First-principles data

| Crystal | Symmetry | Case | Functional | Result |
|---|---|---|---|---|
| hexagonal ReMo2TiS8 | P-6m2 | - | LDA | density of states N(E) averaged over approximately EF ± 0.4 eV 0.314 states/eV per atom |
| Al3B5As8 | Pm | - | LDA | density of states N(E) averaged over approximately EF ± 0.4 eV 0.185 states/eV per atom |
| monoclinic Al3Ga3N5As | Cm | (001) biaxial strain, ε = -1% | PBE | density of states N(E) averaged over approximately EF ± 0.4 eV 0.049 states/eV per atom; strain energy 2.344 meV/atom; ⟨σ∥⟩ (tension positive) -2.842 GPa |
| tetragonal Al7NiPt2Ru4 | P4mm | uniaxially strained by -2.4% along [110] | LDA | density of states N(E) averaged over approximately EF ± 0.4 eV 0.452 states/eV per atom |
| hexagonal Sn3CuHf5 | P63/mcm | at 8 gigapascals | PBEsol | density of states N(E) averaged over approximately EF ± 0.4 eV 0.663 states/eV per atom |
| Pt12ZnAl3 | P4/mmm | - | PBEsol | density of states N(E) averaged over approximately EF ± 0.4 eV 0.672 states/eV per atom |
| hexagonal CuZr5Sb3 | P63/mcm | - | AM05 | density of states N(E) averaged over approximately EF ± 0.4 eV 0.615 states/eV per atom |
| monoclinic WTa3C4 | C2/c | +1.6% axial strain along [100] at fixed cross-section | LDA | density of states N(E) averaged over approximately EF ± 0.4 eV 0.332 states/eV per atom; strain energy 5.419 meV/atom; uniaxial stress (+ tensile, − compressive) 10.02 GPa |